Calculated properties

Within DFT (PBEsol), atomic fluorine adsorbed on the (111) surface of Co (Fm-3m) (unreconstructed vicinal (332), close-packed B-type steps (triangular microfacet), terrace width 11.3 Å, one F per 7.3 Å of step length, F at a step site bound to 2 step-edge Co) is found to have a magnetic moment of F of 0.1 μB.